Calculated properties

At the r²SCAN level, tetragonal Zn3AgCu2 in P4/mmm shows a field gradient Vzz (Cu) of 0.39 ×10²¹ V/m², a field gradient's asymmetry (Cu) of 0.00, a quadrupole coupling size (Cu) of 2.05 MHz, a highest NQR line (Cu) of 1.03 MHz, a field gradient Vzz (Ag) of 1.11 ×10²¹ V/m² and a field gradient's asymmetry (Ag) of 0.00.